Computed values

Crystal & Case & Method & Remark & Mean Br-Si ICOHP for added Br bonded to 1 Si [eV] & Mean BO(Br–Si) by ICOBI, added Br bonded to 1 Si \\
\hline
Si3N4(10-10) (β phase, clean surface + 1.5 adsorbed HBr per nm²) & lateral cell area of 1.32 nm² & r²SCAN+rVV10 & a rebuilt layer, which a real surface needn't reach; from a provisional projection & -6.99 & 0.91 \\